Simulation summary

Crystal  Symmetry  Theory  ΔH_mix relative to TiMnCoGe (F-43m) and TiMnCoSn (F-43m) [meV/atom]
Ti2Mn2Co2SnGe  P-4m2, no. 115  MACE-MPA-0 (machine-learned potential)  21.36